First-principles data

1. CSi7 (space group P-4m2, tetragonal), Si_C×, simulation box of 32 atoms: r²SCAN N(E) within ~0.4 eV of E_F 0.044 states/eV per atom
2. GeSc2TiO6 (space group R3, rhombohedral): optB88-vdW ΔH_f -3.2 eV per atom
3. Zr2Ni (space group I4/mcm), (101) surface, 10.0 Å film: GGA-PBEsol γ_surf 2.0 J/m2
4. Sn3GeO8 (space group Cmmm), V substituting for Sn (site 1 of 2), 1 in 6: GGA-PBE total spin magnetic moment of the cell 1.001 μB, largest single-site spin moment (m_max) 0.967 μB
5. MgSiO3(100) surface (space group C2/m, monoclinic), d_slab = 6.2 Å: GGA-PBEsol ionisation energy 7.8 eV
6. Nb2MoN3 (space group P-6m2, hexagonal), S_N (next to 3 Mo and 3 Nb), 1 of 12 replaced: GGA-PBEsol energy of substitution 2.0 eV
7. NaLi2Sc3N3Cl3(010) surface (space group Cm, monoclinic), d_slab = 10.0 Å: r²SCAN γ_surf 1.2 J/m2
8. GeSi2N4 (space group Pm), neutral Ge-on-Si antisite (site 3 of 4), 28-atom cell, from the pure elements: PET-OMat-S+D3(BJ) (machine-learned potential) energy of formation 2.4 eV